Simulation summary

ScV2Al4 (space group I4/mmm) by SevenNet-0 (machine-learned potential) → G_VRH 39.15 GPa, Young's modulus (Voigt–Reuss–Hill average) 106.0 GPa, C11 180.6 GPa, C12 111.2 GPa, C13 84.76 GPa, C33 171.7 GPa
MgLu2SiO6 (space group R-3) by vdW-DF-cx → calculated E_g 5.17 eV
Mg3Y6Al2In (space group Immm), [010]–[001] shear strain: +1.5% by DFT-r2SCAN (remark: without LO-TO splitting) → highest Γ-point phonon frequency 253 cm-1
Cd2Zn3S3Se2 (space group R3m) by mBJ → calculated direct gap E_g,dir 2.105 eV